Computed values

LAK predicts that the Sn<sub>Pb</sub> defect in cubic Pb<sub>6</sub>YSr (Fm-3m, no. 225) (1 out of 24) (remark: doubtful) has a DOS within ~0.4 eV of E<sub>F</sub> of 0.414 states/eV per atom. DFT-HSE06 predicts that the Sb<sub>P</sub> defect in tetragonal NiPt<sub>5</sub>P (P4/mmm, no. 123) (1 out of 4) (remark: not the ground state; doubtful) has a DOS within ~0.4 eV of E<sub>F</sub> of 0.586 states/eV per atom. GAM predicts that the Zr<sub>Ti</sub> defect in tetragonal AgNi<sub>2</sub>Ti<sub>2</sub> (P4/mbm, no. 127) (1 out of 12) has a DOS within ~0.4 eV of E<sub>F</sub> of 1.040 states/eV per atom. r2SCAN+SOC predicts that the Ga<sub>B</sub> defect (5-fold site) in orthorhombic Rh<sub>8</sub>Sr<sub>3</sub>B<sub>6</sub> (Fmmm, no. 69) (1 out of 12) has a DOS within ~0.4 eV of E<sub>F</sub> of 0.270 states/eV per atom.